DFT results

dimerized Ge(100) (2×1) with a monolayer of Cl, one on each dimer atom, surface Ge atom (bonded to Cl and 3 Ge; 2.0 Å below the surface's top heavy atom; one of 8 alike) by PBEsol ΔSCF on r2SCAN+rVV10 geometries (remark: a 3p hole stands in for the 3d one) => core-level Ge 3d5/2 binding energy (from the vacuum level, calibrated to one measured line) 35.68 eV, core-level Ge 3d5/2 binding-energy shift (relative to the substrate's own line) 0.48 eV
(2×1)-reconstructed Si0.5Ge0.5(100) with each dimer atom capped by a single H, surface Ge atom (bonded to H and 2 Ge, and to Ga of the adsorbate; 0.2 Å above the adsorbate-free surface's top heavy atom) beside reacted GaMe3 (split into C2H6Ga (on Ge) and CH3 (on Si)), coverage 0.82 × 10¹⁴ cm⁻² by HSE06 ΔSCF on r2SCAN+rVV10 geometries (remark: its lab check passed, but had no case like this; one random arrangement of the alloy; a 3p hole stands in for the 3d one; other products may be lower) => core-level Ge 3d5/2 binding energy (from the vacuum level of the adsorbate-free surface, calibrated to one measured line) 33.70 eV, core-level Ge 3d5/2 binding-energy shift (relative to the substrate's own line) 0.02 eV